DFT results

Compound  Space group  Functional  Wavelength (dip in reflectance) [nm]  Reflectance (dip in reflectance) [%]
La6SeS5  #12  r2SCAN+rVV10  520  17